SrRh₂S₆ (No. 162) by r2SCAN → lattice parameter along the a axis 6.676 Å, cell parameter along the c axis 4.665 Å, D_calc 4.480 g/cm3, average nearest-neighbor distance 2.413 Å
TiNbNi₂Cu (No. 40) by HSE06 → calculated bandgap energy 0.00 eV
Sr₃RuO₆ (No. 148) by SevenNet-l3i5 (machine-learned potential) → lowest ω_opt(Γ) (< 0 if imaginary) 81.69 1/cm
TaRu₆Al₅ (No. 65) by MACE-MPA-0 (machine-learned potential) → modulus of rigidity (Hill average) 125.8 GPa, modulus of elasticity (Hill average) 316.6 GPa, ν_VRH 0.259, polycrystalline longitudinal sound velocity 6.526 km s⁻¹, shear sound speed (polycrystalline) 3.724 km s⁻¹, Debye temperature from elastic constants 510.4 K
hexagonal ZrO, pressurized to 10 GPa by r2SCAN → dilatation ΔV/V -4.248 %
MoSn₂S₄Se₂ (No. 12) by HSE06 → largest atomic spin magnetic moment 1.762 μ_B
ZrAgSn (No. 139) by r2SCAN → ΔHf -0.35 eV atom⁻¹
LiTaSe2 (P63/mmc), on the lattice of LiTaS2 by LDA (VWN) → calculated bandgap energy 0.66 eV